Simulation summary

Formula, Space group, Case, Theory, Remark, Result
TiPd₄ intermetallic, "I4/m, tetragonal", "(110) face, t_film = 8.7 Å", r²SCAN, -, D(E) averaged from about 0.2 eV below to about 0.2 eV above EF 0.706 states/eV per atom
Nb₂Ta₂CN₃ (112̄0) surface, "P3̄m1, trigonal", t_film = 7.7 Å, optB88-vdW, -, calculated energy band gap 0.00 eV
lanthanum cobalt telluride La₅Co₂Te, "Fmmm, orthorhombic", "substitutional I on the Te site, substitution level 1/4", r²SCAN, -, substitutional energy 0.96 eV
GaSF, "Pnnm, orthorhombic", -, HISS, -, calculated minimum vertical band gap 5.241 eV; directionally averaged hole effective mass (harmonic mean) 1.382 m0
MgAu₈Al₂ intermetallic, "C2/m, monoclinic", -, WC, -, calculated energy band gap 0.00 eV
yttrium palladium arsenide YPdAs, "P6₃mc, hexagonal", -, PBEsol, -, atomic volume 19.3 Å3/atom
hcp Ag, P63/mmc, "Fe substituting for Ag, 1 in 36", r²SCAN+rVV10, doubtful, substitutional energy 1.34 eV
terbium cobalt boride TbCo₂B₂, "I4/mmm, tetragonal", "(100) face, t_film = 3.5 Å", PBEsol, not the ground state, surface energy γ 2.76 J/m²
titanium cobalt nickel silicide Ti₂CoNi₂Si₄, "P3m1, trigonal", "(112̄0) face, t_film = 5.8 Å", HSE06, -, D(E) averaged from about 0.2 eV below to about 0.2 eV above EF 0.263 states/eV per atom
NiCu₃ intermetallic, "Pmmn, orthorhombic", -, EAM (force field), -, atomic volume 11.9 Å3/atom
Pt₃NiAl₅ intermetallic, "P3m1, trigonal", "(112̄0) face, t_film = 8.3 Å", PET-OMat-S (machine-learned potential), -, surface energy γ 1.23 J/m²
NiCu₄Al₂ intermetallic, "R3m, rhombohedral", -, MACE-MPA-0 (machine-learned potential), without LO-TO splitting, highest-frequency Γ mode without LO–TO splitting 312 1/cm
molybdenum tin selenide MoSnSe₄, "Pmmn, orthorhombic", -, r²SCAN+rVV10, -, calculated energy band gap 0.00 eV
molybdenum silicide Mo₂Si, "I4/mcm, tetragonal", "substitutional Nb on the Mo site, substitution level 1/16", BEEF-vdW, -, D(E) averaged from about 0.4 eV below to about 0.4 eV above EF 0.768 states/eV per atom
CdIn7P4As3Sb, P1, far pair, PBEsol, -, calculated electronic gap between occupied and empty levels 0.000 eV
calcium palladium aluminum silicide CaPdAl₂Si, "Fmm2, orthorhombic", -, PBEsol, -, D(E) averaged from about 0.4 eV below to about 0.4 eV above EF 0.284 states/eV per atom; VRH shear modulus G 49.54 GPa; Young's modulus (Voigt–Reuss–Hill average) 126.0 GPa; isotropic Poisson ratio (VRH) 0.272; longitudinal sound speed in the polycrystalline material 6.162 km/s; S-wave velocity of the polycrystalline material 3.448 km/s
YAgZrS4, Imma, "Se substituting for S (next to 1 Ag, 2 Y and 1 Zr), 1 in 16", HSE06, -, calculated largest energy gap near the Fermi level 1.438 eV; calculated electronic gap between occupied and empty levels 1.438 eV
MnCo₅Ga₂ intermetallic, "I4/mmm, tetragonal", "(100) face, t_film = 4.0 Å", PBEsol, -, magnetization M 1.26 μ_B/atom
Sr₃Ag₂In₉ intermetallic, "C2/m, monoclinic", "neutral In self-interstitial, 28-atom host supercell", PBEsol, -, D(E) averaged from about 0.4 eV below to about 0.4 eV above EF 0.349 states/eV per atom
CoCu₄ intermetallic, -, "(0001)-oriented slab, ~10 Å slab cut parallel to the {111} planes of the cubic parent structure", rVV10+SOC, -, E_vac − EF 5.07 eV
Cd5Sn3Se8, R-3m, "neutral Cd vacancy (site 2 of 3), 32-atom cell", r²SCAN, -, mean radial shift ⟨Δr⟩ of the defect's first neighbours (negative if inward) 0.078 Å; largest displacement magnitude among host-lattice atoms 0.100 Å
ScAuIn intermetallic, "P6̄m2, hexagonal", -, HISS, -, D(E) averaged from about 0.2 eV below to about 0.2 eV above EF 0.498 states/eV per atom; Fermi-surface average of vF 5.844 10⁵ m/s
bismuth sulfide Bi₅S₇, "C2/m, monoclinic", "neutral S vacancy (site 3 of 4), 36-atom host supercell", PBEsol, -, D(E) averaged from about 0.4 eV below to about 0.4 eV above EF 0.237 states/eV per atom
lanthanum palladium silicide LaPdSi, "P6₃/mmc, hexagonal", "(112̄0) face, t_film = 4.2 Å", HSE12s, -, D(E) averaged from about 0.2 eV below to about 0.2 eV above EF 0.815 states/eV per atom
Sc₈Ru₂Al intermetallic, "Cm, monoclinic", "substitutional W on the Sc site (5-fold site), substitution level 1/24", HISS, -, D(E) averaged from about 0.4 eV below to about 0.4 eV above EF 0.508 states/eV per atom
trirutile VTa₂O₆, -, "substitutional Li on the vanadium site, substitution level 1/4", r²SCAN+rVV10, not the ground state, calculated largest energy gap near the Fermi level 1.977 eV; calculated electronic gap between occupied and empty levels 0.000 eV
SrRhNiSb2, P4/nmm, -, PBEsol, -, atomic volume 20.6 Å3/atom
RuCoNiAl intermetallic, "I4̄m2, tetragonal", -, MACE-MPA-0 (machine-learned potential), -, ΔHf -0.19 eV/atom
Pb7GaSn, P312, -, OFR2, -, D(E) averaged from about 0.4 eV below to about 0.4 eV above EF 0.436 states/eV per atom
AsSe₂, "C2/m, monoclinic", -, r²SCAN+D3(BJ), -, electron effective mass 0.31 m0
CrW₂Se₄Te₂, "P3m1, trigonal", "substitutional N on the Se site (site 1 of 4), substitution level 1/16", v2-sregTM, -, total spin magnetic moment of the cell 8.93 μ_B; largest on-site spin moment 2.585 μ_B
InSb₃S₂Te₄, "P1, triclinic", "freestanding sheet, layer count 1", HISS, -, calculated energy band gap 1.17 eV